Computed values

Task: estimate the HISS + transition-state theory with r²SCAN prefactors result for oxygen vacancy in 1:1:1 amorphous In-Ga-Sn oxide (In:Ga:Sn cation ratio) (per-site values, averaged) (remark: a learned potential made the glass; not checked against measurements).
Answer: log10 of the lowest-barrier hop's rate per second (charge +2, the vacancy moves, at 100 °C) 1.8, log10 of the lowest-barrier hop's rate per second (charge +2, the vacancy moves, at 250 °C) 5.1 and log10 of the lowest-barrier hop's rate per second (charge +2, the vacancy moves, at 400 °C) 6.9

Task: estimate the DD-PBE0 + transition-state theory with r²SCAN prefactors result for the Cl dopant at the O site of amorphous In-Ga-O with cation ratio In:Ga = 2:1 (per-site values, averaged) (remark: a learned potential made the glass; not checked against measurements; a lower hop is often missed; one hop doesn't show how mobile it is).
Answer: log10 of the lowest-barrier hop's rate per second (charge +1, Cl moves to another place, at 100 °C) -9.4, log10 of the lowest-barrier hop's rate per second (charge +1, Cl moves to another place, at 250 °C) -3.0 and log10 of the lowest-barrier hop's rate per second (charge +1, Cl moves to another place, at 400 °C) 0.5

Q: What does HISS + transition-state theory with r²SCAN prefactors give for fluorine interstitial (F_i) in a-In-Ga-Zn-O with In:Ga:Zn = 3:1:1 (per-site values, averaged) (remark: a learned potential made the glass; not checked against measurements; a lower hop is often missed; one hop doesn't show how mobile it is)?
A: The log10 of the lowest-barrier hop's rate per second (charge -1, F moves to another place, at 100 °C) is 0.1, the log10 of the lowest-barrier hop's rate per second (charge -1, F moves to another place, at 250 °C) is 3.8 and the log10 of the lowest-barrier hop's rate per second (charge -1, F moves to another place, at 400 °C) is 5.8.

Q: What does r²SCAN + transition-state theory give for an O vacancy with one H inside, in amorphous GaZnO (cation ratio Ga:Zn = 5:1) (per-site values, averaged) (remark: a learned potential made the glass; not checked against measurements)?
A: The log10 of the lowest-barrier hop's rate per second (charge +1, H moves among the metals, at 250 °C) is -1.1.

Q: What does DD-PBE0 + transition-state theory with r²SCAN prefactors give for a V_O–2H complex in amorphous InGaZnO4 (quench rate 3 K/ps) (per-site values, averaged) (remark: a learned potential made the glass; not checked against measurements; in r2SCAN it would probably ionise first at some sites)?
A: The log10 of the lowest-barrier hop's rate per second (charge 0, from two H on metals to H2, at 100 °C) is -3.9 and the log10 of the lowest-barrier hop's rate per second (charge 0, from two H on metals to H2, at 250 °C) is 1.0.

Q: What does HSE06 (relaxed in HSE06) + transition-state theory with r²SCAN prefactors give for Cl on O's site in amorphous In-Ga-Zn oxide (In:Ga:Zn = 5:1:3) (mean over sites) (remark: a learned potential made the glass; not checked against measurements; a lower hop is often missed; one hop doesn't show how mobile it is)?
A: The log10 of the lowest-barrier hop's rate per second (charge +1, Cl moves to another place, at 100 °C) is -4.5, the log10 of the lowest-barrier hop's rate per second (charge +1, Cl moves to another place, at 250 °C) is 0.5 and the log10 of the lowest-barrier hop's rate per second (charge +1, Cl moves to another place, at 400 °C) is 3.2.

Task: estimate the r²SCAN + transition-state theory result for interstitial O2 in a-InGaZnO with In:Ga:Zn = 1:4:1 (averaged over void-adjacent sites) (remark: a learned potential made the glass; not checked against measurements; it may sooner change its charge at most sites; a lower hop is often missed; one hop doesn't show how mobile it is).
Answer: log10 of the lowest-barrier hop's rate per second (charge 0, O2 moves to another place, at 100 °C) -16.7, log10 of the lowest-barrier hop's rate per second (charge 0, O2 moves to another place, at 250 °C) -8.4 and log10 of the lowest-barrier hop's rate per second (charge 0, O2 moves to another place, at 400 °C) -3.8

Q: What does DD-PBE0 + transition-state theory with r²SCAN prefactors give for interstitial O2 in a-InGaZnO with In:Ga:Zn = 1:1:2 (averaged over void-adjacent sites) (remark: a learned potential made the glass; not checked against measurements; it may sooner change its charge at most sites; a lower hop is often missed; one hop doesn't show how mobile it is)?
A: The log10 of the lowest-barrier hop's rate per second (charge 0, O2 moves to another place, at 100 °C) is -12.3, the log10 of the lowest-barrier hop's rate per second (charge 0, O2 moves to another place, at 250 °C) is -5.3 and the log10 of the lowest-barrier hop's rate per second (charge 0, O2 moves to another place, at 400 °C) is -1.4.